Simulation summary

Calculations on the Σ41 (540)[001] symmetric tilt grain boundary in CsCl-type RhAl with PBEsol + Landauer transport (remark: the same calculation in r2SCAN missed its lab check on pure metals' clean boundaries; a lower structure may exist) yield a Sharvin-corrected specific resistance of 1.57 fΩ m², a mean electron reflection probability of 40.2 % and a ballistic Landauer conductance per unit area of 0.2554 ×10¹⁵ S/m².
Calculations on adsorbed cyclo[CH2CH2CH2CH2CH] on the Si-terminated NiSi2(111) surface with optB88-vdW//rev-vdW-DF2 (remark: the same calculation in rev-vdW-DF2 missed its lab check) yield a ΔE_form (ref. CH4(g) and H2(g)) of 2.86 eV.
With DFT-r2SCAN, we obtain for InGaZnO4:F (R3m) at a doping concentration of 7.7×10²⁰ cm⁻³ (1.56% of O replaced) (crystal with Ga and Zn in separate layers, periodic array of neutral dopants, site beside 1 Ga and 3 Zn, at the undoped r2SCAN lattice, site symmetry 3m, no spin-orbit coupling) (remark: the same calculation in HSE06 missed its lab check; another form is close in energy, and other methods may prefer it) an electron optical mass parallel to c for the rigid-band host at equal carrier concentration of 0.395 m₀ and a m_opt,⊥c (undoped host, RBA, matched electron concentration) of 0.389 m₀.
Calculations on the reaction Sr-O + H2O → Sr-OH + H-O of one molecule with one Sr-O bond in SrTiO3 in non-crystalline form (at a representative 2.59 Å Sr–O bond, with the attacked Sr coordinated by 7 O, and the leaving O by 1 Ti and 3 Sr at 89°, 97° and 110° to that bond) with rev-vdW-DF2 on r2SCAN+rVV10 geometries (remark: the same calculation in r2SCAN+rVV10 missed its lab check on reaction energies; a learned potential made the glass; other bonds change too; the search is unsure in glasses with a metal; the attacked bond doesn't fully break) yield an overall reaction energy from the free gas molecule and guest-free glass to the product (negative if downhill) of 0.26 eV.
Calculations on an isolated pair of neutral B and Mn atoms (lowest electronic state found) with scalar-relativistic r2SCAN yield a highest occupied orbital eigenvalue ε_H at 0.8 Å of -3.45 eV, a highest occupied orbital eigenvalue ε_H at 0.9 Å of -3.47 eV, a highest occupied orbital eigenvalue ε_H at 1 Å of -3.77 eV, a highest occupied orbital eigenvalue ε_H at 1.1 Å of -4.14 eV, a highest occupied orbital eigenvalue ε_H at 1.2 Å of -4.29 eV and a highest occupied orbital eigenvalue ε_H at 1.3 Å of -4.33 eV.
With r2SCAN+rVV10, we obtain for the band of the antisymmetric C-H stretch of CH3 bonded to N (the lower in wavenumber of 2 such; one mode per cell) at the reacting site after the step SiMe3(NMe2) → SiMe3* + NMe2* on bare monoclinic HfO2(-111) (1.3 nm² cell) (remark: the product may have lower forms) an average length of the stretching bonds of 1.099 Å and a longitudinal interatomic force constant (Cartesian IFC) of the bond of 27.9 eV/Å².
Calculations on the reaction O-Zr(NEtMe)3* + H2O → O-Zr(NEtMe)2(OH)* + HNEtMe (co-reactant's ligand exchange; following O-H* + Zr(NEtMe)4 → O-Zr(NEtMe)3* + HNEtMe; the grafted Zr is bonded to two O of the surface) on hydroxylated m-ZrO2(-111) (4.5 bridging OH nm⁻²) (A = 1.33 nm² per surface cell) with transition-state theory on HSE06-D3(BJ)//r2SCAN+rVV10 (remark: r2SCAN+rVV10 missed its lab check on barriers; the barrier may be largely the molecule's release from another site) yield a log10 of the rate constant in s⁻¹ from the adsorbed state at 400 °C of 5.6.
With DFT-HSE06, we obtain for a lithium dopant on a gallium site (Li_Ga) in beta-Ga2O3 (space group C2/m) (lowest formation energy configuration for each q) (remark: not checked against measurements) a change in defect formation energy at -1.5% volumetric strain under hydrostatic deformation, charge state -2, Fermi level at the VBM of 56 meV, a change in defect formation energy at +1.5% volumetric strain under hydrostatic deformation, charge state -2, Fermi level at the VBM of -68 meV, a change in defect formation energy at -2% biaxial strain in the (001) plane for charge state -2, with the Fermi level at the VBM of 55 meV, a change in defect formation energy at +2% biaxial strain in the (001) plane for charge state -2, with the Fermi level at the VBM of -346 meV, a formation energy change ΔE_form at the VBM for defect charge -2 (uniaxial stress ∥ [100], -1% strain) of 4 meV and a formation energy change ΔE_form at the VBM for defect charge -2 (uniaxial stress ∥ [100], +1% strain) of -14 meV.